According to transition-state theory on rev-vdW-DF2//r2SCAN+rVV10 (no better than guessing on published processes), the initial uptake of RuO4 after the inhibitor acetic acid (100 Pa; a layer with a one-molecule gap in each cell wherever it stays, which leaves SiOCH with none) on bare Ru(0001) versus methylated amorphous SiO2 (a model of SiOCH), with 2.8 Si-CH3 and 1.4 OH per nm² (precursor at 10 Pa) (remark: this method missed its lab check on sticking probabilities; first steps on ideal surfaces, not a film's selectivity; one patch of a glass that a learned potential made; the slab may have a lower form; this approach missed its lab check on selectivity; uptake on Ru(0001) is rough; uptake on SiOCH may be too low) has a decadic logarithm of the uptake rate ratio r(Ru(0001))/r(SiOCH) at 150 °C of 13.8, a decadic logarithm of the uptake rate ratio r(Ru(0001))/r(SiOCH) at 250 °C of 11.9 and a decadic logarithm of the uptake rate ratio r(Ru(0001))/r(SiOCH) at 350 °C of 10.6.